Calculated properties

Au<sub>2</sub>AgSn<sub>2</sub> (P3m1, no. 156); PET-OMat-S (machine-learned potential); heat of formation: -0.09 eV/atom
Ca2Ni3P4 (P-4m2); PBEsol; heat of formation: -0.91 eV/atom